{"formula": "gas-phase reaction Ti(OiPr)4 + NH3 → Ti(NH2)(OiPr)3 + iPrOH", "xc": "PBE0-D3(BJ)", "remark": "not checked against measurements", "ΔH_rxn at 298 K [kJ mol⁻¹]": 74.3, "reaction entropy at 298 K and 1 bar [J/(mol K)]": 55}